First-principles data

When an extra V atom in amorphous Si3N4 (charge +4, mean over cells' lowest sites) is calculated with DFT-r2SCAN (remark: this method missed its lab check; a learned potential made the glass; charge or spin leaves the guest in some cells; the guest binds to a flaw of the glass in some cells), the nearest-neighbor distance of V is 1.86 Å.